Hf–O bond cleavage by F⁻ in the hafnium silicate cluster model Hf(OH)₃-OSi(OH)₃ in aqueous solution, extra explicit waters: 3, etchant: 1 M, path: new group binds to the metal first by ωB97M-V/C-PCM//B3LYP-D4 (remark: this method missed its lab check; the metal has fewer neighbors than in many solids, so may react far more easily than its film; the metal may hold too few waters; ωB97M-V's barriers on metals are below measured ones; forms with a further bridge, which can be much lower, were left out) -> Gibbs free energy barrier at 25 °C (largest rise from the reactants or any preceding minimum) 61.4 kJ/mol, log10 of the per-bond transition state theory rate in s⁻¹ at 25 °C in 1 M etchant 2.0
the gas-phase reaction Mo(NtBu)2Me2 → Mo(NtBu)2Me + Me by PBE0-D3(BJ) -> bond dissociation enthalpy at 298 K 287.6 kJ/mol, entropy of reaction at 298 K and 1 bar 168 J/(mol K)
HfO₂(1̄11) (monoclinic, chlorinated surface, 9.2 Cl/nm²), top Hf atom (originally bonded to 4 O and 3 Cl) carrying 2 NMe3, in-plane supercell area: 1.31 nm2 by r²SCAN+rVV10 (remark: a state may be metastable; includes the strain of a crowded layer) -> atomic charge of Hf from Bader analysis 2.51 e, total Bader charge on the ligands 0.20 e, Hf atom outward displacement 4.68 Å, shortest Hf-surface bond distance, d_min 2.50 Å, number of surface atoms still bonded to the Hf atom 1
substrate-free film of 2 cation layers cut parallel to (101̄0) from a wurtzite-type GaN crystal (P63mc), without adsorbed species by LDA on r²SCAN+rVV10 geometries (remark: not checked against measurements; the film left that phase as it relaxed, and what it became depends on the search) -> slab energy in excess of the bulk crystal divided by the total area of both surfaces 1.665 J/m2, E − E_bulk(wurtzite, P63mc) 858.5 meV per cation, absolute value of the vacuum-level discontinuity across the film 0.00 eV
6-layer stack of InSe in AbbA BccB AbbA BccB AbbA BccB stacking, stacking listed bottom to top, anions in uppercase by rev-vdW-DF2 (remark: not checked against measurements) -> in-plane lattice constant held at the single-layer value 4.035 Å, interlayer binding energy per unit area per interface 15.87 meV Å⁻², potential step (top vacuum minus bottom vacuum) -7.0 mV, 2D sheet polarization normal to the plane (positive toward the top) -0.062 pC/m
amorphous mixed oxide of indium, gallium and zinc in the atomic proportions 4:2:3, O atom (bonded to 1 In and 2 Ga; 2.91 Å from the defect) at an O vacancy (charge +2; the missing O was bonded to 2 In and 2 Zn; nearest metals Zn at 2.3 Å, In at 2.5 Å, Zn at 2.6 Å, In at 3.1 Å and In at 3.3 Å) by HSE06 on r²SCAN geometries (remark: such values missed their lab check; a learned potential made the glass) -> C_Q(¹⁷O) 6.82 MHz
water-solvated [Fe(C₄H₄O₆)(H₂O)₃] complex, octahedral, quintet, ligand bound by 1 alcohol OH and 2 carboxyl O, protonated at alcohol O and coordinated alcohol O; ligand, in any protonation state: L-tartrate by ωB97M-V/SMD//B3LYP-D4 with no outer waters -> smallest Wiberg index between iron and a coordinated carboxyl oxygen 0.18, highest WBI among the bonds from Fe to the ligand's carboxyl O atoms 0.21, Wiberg bond order from Fe to the ligand's alcohol OH 0.13, iron–water Wiberg bond order (WBO) 0.15
unsupported (101̄0) slab of corundum-type α-Al₂O₃ (space group R3̄c) containing 12 cation layers, indexed with a = 4.8 Å, b = 4.8 Å, c = 13.0 Å, coverage of 2 H₂O per 62 Å² on each surface by r²SCAN+rVV10 (remark: not checked against measurements) -> layer-averaged cation Bader charge (cation layer 1 from the surface, mean of top and bottom) 2.50 e, layer-averaged cation Bader charge (cation layer 2 from the surface, mean of top and bottom) 2.51 e, layer-averaged cation Bader charge (cation layer 3 from the surface, mean of top and bottom) 2.52 e, layer-averaged cation Bader charge (cation layer 4 from the surface, mean of top and bottom) 2.52 e, layer-averaged cation Bader charge (cation layer 5 from the surface, mean of top and bottom) 2.52 e, layer-averaged cation Bader charge (cation layer 6 from the surface, mean of top and bottom) 2.52 e
reaction of aqueous HF with GeH(SiH₃)(OH)-H (a cluster model of SiGe) that breaks the Ge-H bond, 3 extra explicit H2O, [etchant] = 1 M, associative pathway by B3LYP-D4/C-PCM (remark: this method missed its lab check; ωB97M-V's barriers for Ge and SiGe are far above those from measured etch rates) -> ΔG(lower → upper point) at T = 25 °C using the barrier-determining pair from ωB97M-V 126.6 kJ/mol
CH₂C(C)C(ads) → CH₂CC(ads) + C(ads) on Ru(0001) by harmonic transition-state theory on rev-vdW-DF2 (remark: this method missed its lab check on barriers) -> log10 of the forward rate coefficient in s⁻¹ at 200 °C 8.3, log10 of the forward rate coefficient in s⁻¹ at 300 °C 9.3, log10 of the forward rate coefficient in s⁻¹ at 400 °C 9.9, base-10 logarithm of the per-site reverse rate constant in s⁻¹ at 300 °C and unit coverages 2.7
TaC(100)-supported W_4 cluster (bare support), unreacted with the surface by r²SCAN+rVV10 (remark: this method missed its lab check) -> energy of the heaped or upright form less the flat-lying form 2.82 eV
Nb2N (P-31m), Mo migration by the vacancy mechanism, on Nb's site, paired with a vacancy of Nb by optB86b-vdW on r²SCAN geometries (remark: not checked against measurements) -> impurity–vacancy binding energy (positive if attractive) 0.18 eV
amorphous SiO₂ with 4.1 OH/nm², reaction aniline → NHPh* + H* (by N-H scission, opening one of the surface's Si-O bonds), at a gas pressure of 10 Pa, in a 1.45 nm² simulation cell by transition-state theory on rev-vdW-DF2//r²SCAN+rVV10 (remark: this method missed its lab check on sticking probabilities; one patch of a glass that a learned potential made; the product can fall back, so it assumes a further step that takes 1 s; the slab has a lower form; with estimated vibrations) -> log10 of net reaction events per site per second at 150 °C, disregarding competing reactions -11.1, log10 of net reaction events per site per second at 250 °C, disregarding competing reactions -11.5, log10 of net reaction events per site per second at 350 °C, disregarding competing reactions -12.0, log10 of net reaction events per site per second at 450 °C, disregarding competing reactions -12.4
gas-phase reaction Y(OEt)3 → Y(OEt)2 + OEt by a collision-limit estimate on r²SCAN-D4//PBE0-D3(BJ) (remark: not checked against measurements) -> log10(k∞,max/s⁻¹) at 200 °C -29.1, log10(k∞,max/s⁻¹) at 300 °C -20.7, log10(k∞,max/s⁻¹) at 400 °C -14.9
In₂O₃ in the amorphous state, O atom (bonded to 4 In; 3.62 Å from the defect) at interstitial H (charge +1; as a hydroxyl; nearest metals In at 2.7 Å, In at 2.7 Å, In at 2.8 Å, In at 3.1 Å and In at 3.3 Å) by HSE06 on r²SCAN geometries (remark: such values missed their lab check; a learned potential made the glass; includes a lasting rearrangement of the glass) -> C_Q(¹⁷O) -2.34 MHz
BaPd (Cmcm), after r2SCAN structural relaxation, unit cell with a < c < b by LAK -> ρλ along the a axis at constant λ 132 ×10⁻¹⁶ Ω m², resistivity–mean free path product for transport along b, constant-λ approximation 120 ×10⁻¹⁶ Ω m², (ρ₀λ)_c, constant mean free path 67.6 ×10⁻¹⁶ Ω m², ρ·λ (constant-MFP model, with ρ taken as 3/Tr σ) 97.9 ×10⁻¹⁶ Ω m²
[VCl₂(H₂O)₄]⁺(aq), octahedral triplet, two unpaired electrons by ωB97M-V/SMD//B3LYP-D4 with no outer waters -> ε_HOMO -9.858 eV, LUMO energy (may be a diffuse state) -1.078 eV, Gibbs energy of solvation in a continuum solvent -355.7 kJ/mol, molecular dipole moment referenced to the center of mass 2.94 D
H interstitial impurity inside a free-standing octahedral (1T) ZrS₂ monolayer by HSE06 (remark: depends on the cell's size; the same atoms are lower as another defect; not checked against measurements) -> formation energy of the neutral defect relative to gas-phase H₂ 1.81 eV
amorphous phase of InGaZnO₄ (3 K/ps quench), Ga atom (neighbours O at 1.81, 1.82 and 1.92 Å; H at 1.66 Å; nearest metal Zn at 3.05 Å; 1.66 Å from the defect) at an O vacancy holding two H (charge 0; as two H on metals; the missing O was bonded to 2 In and 1 Ga; nearest metals Ga at 1.9 Å, In at 2.0 Å, In at 2.5 Å, Zn at 3.1 Å and Ga at 3.4 Å) by r²SCAN ΔSCF (remark: not checked against measurements; a learned potential made the glass) -> Ga 2p binding energy relative to the average for gallium in the defect-free film 0.22 eV
Os (P63/mmc), interstitial H, most stable site, H next to 6 Os by r²SCAN (remark: rough, from a coarse k-mesh) -> V_rel 2.2 Å³
N in place of one Co atom 1.9 Å below the ferromagnetic Co(0001) surface, N relaxes off the site by r²SCAN+rVV10 on rescaled rev-vdW-DF2 geometries (remark: the same calculation in rev-vdW-DF2 missed its lab check on pure metals) -> E_sub (N from NH₃(g) − 3/2 H₂(g), Co to FM bulk Co) 3.18 eV, energy of segregation from the corresponding site 4.0 Å deep to this site (negative if favorable) 0.06 eV
bare TiN(100), full inhibitor layer of acetic acid (bound by AcOH → C2H3O2* + ½ H2), 1.78 nm² cell, 5.6 molecules per nm² by optB88-vdW//r²SCAN+rVV10 (remark: r2SCAN+rVV10 missed its lab check on layers' densities and losses) -> layer-averaged reaction energy per molecule -2.47 eV, ΔE_rxn for re-adsorbing the most weakly bound molecule -2.49 eV
Al₂Sc (Fd3̄m), aluminum self-interstitial (Alᵢ) by RPBE + defect scattering theory (remark: not checked against measurements; a host atom left its site as it relaxed) -> dρ_0/dc (c → 0) 25.1 μΩ cm per at.%
MnP-structure NiSi(010) / 7-plane N-terminated rock-salt TiN(111) / MnP-structure NiSi(010), bottom-up layer order, 4:15:4 surface meshes in the common cell, largest strain 3.7%, in-plane misorientation of close-packed rows 5° between layers 1 and 2 and 5° between layers 2 and 3 by r²SCAN (remark: an idealized interface) -> net QTAIM charge per unit area of the lower NiSi 9.4 e/nm², electrons lost per unit area by the TiN (Bader analysis, negative if gained) -18.8 e/nm², net Bader charge per area of the upper NiSi 9.4 e/nm²